DFT results

| Compound | System | Theory | Remark | Lowest segregation energy, referenced to an interstitial site in bulk Cu (negative values favour segregation) [eV] |
|---|---|---|---|---|
| O segregated at the Σ5 (210)[001] symmetric tilt grain boundary in fcc Cu | A = 0.86 nm² per solute | DFT-PBEsol | the same calculation in r2SCAN missed its lab check | -1.17 |